1. Sn$_4$SbAs$_2$ [I-42m]: PET-OMat-S (machine-learned potential) energy of formation 0.00 eV per atom